r²SCAN predicts that Pb1 S8 Ti4 [R-3m] has an electric field gradient V<sub>zz</sub> at Pb of -14.3 ×10²¹ V/m² and an asymmetry parameter η of the Pb EFG tensor of 0.00.
r²SCAN predicts that As1 O6 Pd1 Sr1 [P312] has an electric field gradient V<sub>zz</sub> at Sr of -7.81 ×10²¹ V/m², an asymmetry parameter η of the Sr EFG tensor of 0.00, a Sr quadrupolar coupling constant C<sub>Q</sub> (absolute value) of 57.6 MHz, a highest Sr NQR frequency of 9.60 MHz, an electric field gradient V<sub>zz</sub> at As of 1.88 ×10²¹ V/m² and an asymmetry parameter η of the As EFG tensor of 0.00.
r²SCAN gives ScAgGe [P-6m2] an electric field gradient V<sub>zz</sub> at Ag of -2.17 ×10²¹ V/m², an asymmetry parameter η of the Ag EFG tensor of 0.00, an electric field gradient V<sub>zz</sub> at Ge of 12.0 ×10²¹ V/m², an asymmetry parameter η of the Ge EFG tensor of 0.00, a Ge quadrupolar coupling constant C<sub>Q</sub> (absolute value) of 57.1 MHz and a highest Ge NQR frequency of 9.51 MHz.
r²SCAN+rVV10 gives Rb2TlBaBr5 [Cmc21] an electric field gradient V<sub>zz</sub> at Tl of -13.2 ×10²¹ V/m², an asymmetry parameter η of the Tl EFG tensor of 0.30, an electric field gradient V<sub>zz</sub> at Ba of 4.01 ×10²¹ V/m², an asymmetry parameter η of the Ba EFG tensor of 0.46, a Ba quadrupolar coupling constant C<sub>Q</sub> (absolute value) of 22.9 MHz and a highest Ba NQR frequency of 11.9 MHz.
r²SCAN predicts that As2 Ca1 Fe1 Rh1 [I-4m2] has an electric field gradient V<sub>zz</sub> at Rh of 2.59 ×10²¹ V/m², an asymmetry parameter η of the Rh EFG tensor of 0.29, an electric field gradient V<sub>zz</sub> at As of 11.7 ×10²¹ V/m², an asymmetry parameter η of the As EFG tensor of 0.42, an As quadrupolar coupling constant C<sub>Q</sub> (absolute value) of 88.2 MHz and a highest As NQR frequency of 45.3 MHz.
r²SCAN+rVV10 predicts that NaTlMgBr4 [P21/m] has an electric field gradient V<sub>zz</sub> at Mg of 0.54 ×10²¹ V/m², an asymmetry parameter η of the Mg EFG tensor of 0.63, a Mg quadrupolar coupling constant C<sub>Q</sub> (absolute value) of 2.59 MHz and a highest Mg NQR frequency of 0.728 MHz.
r²SCAN gives Mg2ZnCrN4 [I-42m] an electric field gradient V<sub>zz</sub> at Mg of -0.71 ×10²¹ V/m², an asymmetry parameter η of the Mg EFG tensor of 0.00, a Mg quadrupolar coupling constant C<sub>Q</sub> (absolute value) of 3.40 MHz, a highest Mg NQR frequency of 1.02 MHz, an electric field gradient V<sub>zz</sub> at Zn of 4.88 ×10²¹ V/m² and an asymmetry parameter η of the Zn EFG tensor of 0.00.
r²SCAN+rVV10 gives Ni1 Rb1 S3 Th1 [Cmcm] an electric field gradient V<sub>zz</sub> at Rb of -1.38 ×10²¹ V/m², an asymmetry parameter η of the Rb EFG tensor of 0.97, a Rb quadrupolar coupling constant C<sub>Q</sub> (absolute value) of 4.45 MHz, a highest Rb NQR frequency of 2.55 MHz, an electric field gradient V<sub>zz</sub> at Ni of -17.2 ×10²¹ V/m² and an asymmetry parameter η of the Ni EFG tensor of 0.89.